Calculated properties

w-Zn₀.₆₇Mg₀.₃₃O containing uncompensated V_O at 2.08% of the O sites, stress-free, one quasi-random Zn32Mg16O47 cell, single domain | r2SCAN (remark: the same calculation in r2SCAN+rVV10 missed its lab check) | piezoelectric coefficient d33 13.5 pm/V | piezoelectric coefficient d31 -6.2 pm/V | piezoelectric coefficient d15 -9.6 pm/V | thin-film piezoelectric coefficient d33,f along c, substrate-clamped 7.01 pm/V
reaction Si(CH3)3(N(C(CH3)(NCH3))(CH3))* → Me-amd* + Si(CH3)3* on Ru(0001), Me-amd: N,N'-dimethylacetamidinate | harmonic transition-state theory on RPBE//rev-vdW-DF2 (remark: the reactant is unbound in this method, so this means little) | log10 of the rate constant of the forward reaction in s⁻¹ at 200 °C 1.9 | log10 of the rate constant of the forward reaction in s⁻¹ at 300 °C 3.7 | log10 of the rate constant of the forward reaction in s⁻¹ at 400 °C 5.0
surface reaction SiN(ads) → N(ads) + Si(ads) on Si-terminated C54-phase TiSi₂(111) | rev-vdW-DF2 (remark: this method missed its lab check) | forward activation barrier from the adsorbed reactant 0.59 eV
gaseous FeCpCl, name: chloro(cyclopentadienyl)iron | ωB97M-V//ωB97X-D3(BJ) (remark: a ground state's spin is unsure; spin-contaminated) | E(cation, optimized) − E(cation, neutral geometry) -0.17 eV
removal of one neutral fluorine atom from gaseous SiHF₂⁻ to leave SiHF⁻ | ωB97M-V//ωB97X-D3(BJ) (remark: not checked against measurements) | dissociation energy D_0 6.24 eV
elementary step MoOCl₄* → MoOCl₃* + Cl* on CH₃-covered Mo(110) with 7.1 preadsorbed CH₃ per nm², 1.12 nm² cell | RPBE//rev-vdW-DF2 (remark: the layer rearranges into a higher form than its reference, and a lower one may exist; the barrier may be too high, as the path starts above the reactants' lowest state) | forward activation barrier from the adsorbed reactant 0.93 eV
isolated neutral F–Au atom pair, lowest electronic state found, relative to the separate atoms | scalar-relativistic MP2 (remark: not checked against measurements) | interaction potential at an internuclear distance of 1.2 Å 23.60 eV | interaction potential at an internuclear distance of 1.3 Å 12.13 eV | interaction potential at an internuclear distance of 1.4 Å 5.226 eV | interaction potential at an internuclear distance of 1.5 Å 1.176 eV | interaction potential at an internuclear distance of 1.6 Å -1.113 eV | interaction potential at an internuclear distance of 1.8 Å -2.895 eV
gas-phase ion-pair formation e⁻ + AlH(NEtMe) → Al(NEtMe)⁺ + H⁻ + e⁻ | PBE0-D3(BJ)//ωB97X-D3(BJ) (remark: not checked against measurements) | thermodynamic threshold energy at 0 K 8.81 eV
O vacancy near the interface between monoclinic HfO₂(001) and amorphous SiO₂, HfO₂ on top, 2.2 Å into the amorphous SiO2 from interface 1, total charge 0, reaction: Si-Si + H2O → Si-OH + H-Si | r2SCAN+rVV10 (remark: one path at one site in one model; a route with other bond changes is lower; an end point may not be fully relaxed; may include a change elsewhere in the stack; not checked against measurements) | forward reaction barrier 1.51 eV | energy of the transition state relative to the final state 2.58 eV
CH₃CHCHC/Ir(111) adsorption system | rev-vdW-DF2 | minimum bond length from adsorbed-species carbon to surface iridium 1.99 Å | longest C–C bond in the adsorbed species 1.52 Å | d_max(C-H) within the adsorbate 1.11 Å
aqueous [Fe(C5H7O2)(H2O)4]²⁺, octahedral, sextet, ligand bound by 2 carbonyl O; ligand, in any protonation state: acetylacetonate | B3LYP-D4/C-PCM with no outer waters | oxygen–hydrogen bond length for the most positive hydrogen 0.973 Å | ZPE 552.6 kJ/mol | coordination number of iron 6
C [P63/mmc], graphitic structure, in tension along [2-1-10], other stresses relaxed | optB88-vdW (remark: the same calculation in r2SCAN+rVV10 missed its lab check) | ideal tensile strength (first maximum of the true stress) 113.2 GPa